Calculated properties

crystal, symmetry, case, method, remark, k_L (T = 200 K) [W/m·K], k_L (T = 400 K) [W/m·K], k_L (T = 600 K) [W/m·K]
4H-CSi, "P63mc, no. 186", "ruthenium-on-carbon substitution, polytype 4H, quasicubic carbon site, 1×10^20 charge-neutral defects per cm³, mean over all directions", PBEsol (partly with r²SCAN force constants) + T-matrix and Boltzmann transport, "the same calculation in r2SCAN missed its lab check; from a small supercell, whose images affect the defect strongly", 192, 116, 85.8